First-principles data

Crystal & Symmetry & Theory & Bare intraband plasma frequency ħω_p [eV] & Smallest principal Drude plasma energy ħω_p [eV] & Lowest plasmon energy [eV] & Plasmonic figure of merit −ε′/ε″ at 633 nm & Total solar absorptance of an opaque surface [%] & Visible light transmittance of a 10 nm film [%] \\
\hline
monoclinic Pd$_8$GaSi$_2$ & C2/m, No. 12 & r2SCAN & 5.01 & 4.45 & 16.66 & 0.13 & 39 & 27 \\
tetragonal HfZrPd$_2$ & P4/mmm, No. 123 & r2SCAN & 6.41 & 6.34 & 11.61 & 1.1 & 33 & 52 \\